compound	symmetry	theory	ΔE_f [eV per atom]
orthorhombic La₂CdO₄	Cmce	DFT-PBEsol	-2.66